First-principles data

We ran rSCAN on NbVO5 in Cm (+0.8% equibiaxial strain in (001)) and found that its mh* (harmonic average over directions) is 2.072 m_e. When Sc5InN6 in C2/m (+1.6% biaxial strain in the (001) plane, other dimensions held) is calculated with GGA-PBE, the mh* (harmonic average over directions) is 0.516 m_e, the strain energy Es is 7.935 meV atom⁻¹ and the mean in-plane stress σ∥ (positive = tensile) is 6.724 GPa. We ran GGA-PBE on yavapaiite-type BaGeP2O8 in C2/m (remark: doubtful) and found that its mh* (harmonic average over directions) is 2.209 m_e. When BaSrHf2O6 in Pmm2 (at 3 GPa) is calculated with r²SCAN (remark: doubtful), the mh* (harmonic average over directions) is 1.242 m_e. We ran rev-vdW-DF2 on GeBi4Te7 in P-3m1 and found that its mh* (harmonic average over directions) is 0.086 m_e. When Ga2AlAs3 in R3 is calculated with GGA-PBE, the mh* (harmonic average over directions) is 0.114 m_e. When half-Heusler TaFeSb is calculated with GGA-PBEsol, the mh* (harmonic average over directions) is 0.928 m_e, the Voigt–Reuss–Hill shear modulus is 95.72 GPa, the aggregate Young's modulus Y (VRH) is 246.4 GPa, the C11 is 356.9 GPa and the C12 is 111.1 GPa. We ran GGA-PBE on Cs2AgSbCl6 double perovskite in Fm-3m (+5.4% shear strain between [110] and [001]) (remark: doubtful) and found that its mh* (harmonic average over directions) is 0.438 m_e.